With r²SCAN, we obtain for cubic MgNbNiIr [F-43m] a σ_abs/V for a small spherical nanoparticle in water at λ = 400–700 nm of 9.8 μm²/μm³ and a σ_abs/V for a small spherical nanoparticle in water at λ = 700–1350 nm of 4.3 μm²/μm³.
With r²SCAN, we obtain for tetragonal Nb7W [I4/mmm] a σ_abs/V for a small spherical nanoparticle in water at λ = 400–700 nm of 12 μm²/μm³ and a σ_abs/V for a small spherical nanoparticle in water at λ = 700–1350 nm of 4.8 μm²/μm³.